Calculated properties

formula & symmetry & functional & electrons' mean free path at 300 K [nm] \\
\hline
hexagonal TaB$_2$ & - & r2SCAN & 5.562 \\
cubic Y$_6$Al$_2$N & Fm$\bar{3}$m & r2SCAN & 3.131 \\